Calculated properties

1. SrY2Te4(010) surface (Cmcm), 14.2-Å-thick slab: DFT-HSE06 conduction band minimum below the vacuum level 5.06 eV
2. Sn3PtS8 (R-3m), sheet, 2 layers: LAK conduction band minimum below the vacuum level 5.06 eV
3. AgTlI2 (I4/mcm), (101) surface, 11.1 Å film: DFT-PBEsol conduction band minimum below the vacuum level 3.79 eV
4. CsGeSbBr6 (P312), (11-20) surface, 10.8 Å film: DFT-HSE06 conduction band minimum below the vacuum level 3.56 eV
5. Na2Li2PbSb2(10-11) surface (R-3m), 8.4-Å-thick slab: PBEsol+D3(BJ) conduction band minimum below the vacuum level 3.28 eV
6. LaPbSbO6 (P312), (11-20) surface, 8.2 Å film: DFT-HSE06 conduction band minimum below the vacuum level 4.67 eV
7. Mg4VO5 (I4/m), (001) surface, 6.4 Å film: DFT-HSE06 (remark: not the ground state) conduction band minimum below the vacuum level 1.36 eV
8. ordered Mg0.25Cd0.75S0.25Te0.75(11-20) surface (P3m1), 4.5-Å-thick slab: DFT-HSE06 conduction band minimum below the vacuum level 2.94 eV
9. MgCu2Se2 (R-3m), (11-20) surface, 11.7 Å film: vdW-DF-cx conduction band minimum below the vacuum level 4.48 eV
10. KAgC2(110) surface (P4/mmm), 12.0-Å-thick slab: DFT-r2SCAN conduction band minimum below the vacuum level 2.63 eV
11. ordered Ga0.75Al0.25P0.5Sb0.5(11-20) surface (P3m1), 8.2-Å-thick slab: DFT-PBEsol conduction band minimum below the vacuum level 3.89 eV
12. In2Ga2BAs5(100) surface (I-4m2), 4.0-Å-thick slab: DFT-PBEsol conduction band minimum below the vacuum level 4.18 eV